Computed values

crystal, system, method, remark, result
product complex of the gas-phase protolysis NiCp2 + HI → NiCpI + CpH, S = 1, PW6B95-D3(BJ)//ωB97X-D3(BJ), not checked against measurements, enthalpy at 298 K relative to the separated reactants -38.8 kJ/mol
gas-phase reaction Ta(CH3)3Cl2 → Ta(CH3)3Cl + Cl, -, r2SCAN-D4//PBE0-D3(BJ), not checked against measurements, reaction enthalpy at 298 K 431.7 kJ/mol
the reaction CCCCC* → CCC* + C2* on Mo(321), -, harmonic transition-state theory on r2SCAN+rVV10//rev-vdW-DF2, the same calculation in rev-vdW-DF2 missed its lab check on barriers, "log10 of the forward rate constant in s⁻¹ (200 °C) 7.7; log10 of the forward rate constant in s⁻¹ (300 °C) 8.7; log10 of the forward rate constant in s⁻¹ (400 °C) 9.4; log10 of the backward rate constant in s⁻¹ (300 °C, per site at unit coverages) 2.3"
(10-10) slab in vacuum with 8 cation layers cleaved from bulk wurtzite AlN (space group P6_3mc), clean surface, r2SCAN+rVV10, not checked against measurements; the k-mesh can miss a band edge, "electron affinity (from the bulk band edge, mean of both faces) 1.33 eV"